First-principles data

orthorhombic LuNiGe2 in Cmcm; r²SCAN; states at the Fermi level per eV per atom of its element (Lu 5d): 0.40; states at the Fermi level per eV per atom of its element (Lu 4f): 0.002; states at the Fermi level per eV per atom of its element (Ni 3d): 0.41; states at the Fermi level per eV per atom of its element (Ge 4s): 0.055; states at the Fermi level per eV per atom of its element (Ge 4p): 0.20
monoclinic FePdPt in C2/c; r²SCAN; states at the Fermi level per eV per atom of its element (Fe 3d): 0.56; states at the Fermi level per eV per atom of its element (Pd 4d): 0.30; states at the Fermi level per eV per atom of its element (Pt 5d): 0.38
orthorhombic Hf3TaN in Pmn2_1; r²SCAN; states at the Fermi level per eV per atom of its element (Hf 5d): 0.58; states at the Fermi level per eV per atom of its element (Ta 5d): 0.85; states at the Fermi level per eV per atom of its element (N 2p): 0.049
orthorhombic ZrFe4Ge2 in Pnnm; r²SCAN; states at the Fermi level per eV per atom of its element (Zr 4d): 0.59; states at the Fermi level per eV per atom of its element (Fe 3d): 0.43; states at the Fermi level per eV per atom of its element (Ge 4s): 0.015; states at the Fermi level per eV per atom of its element (Ge 4p): 0.22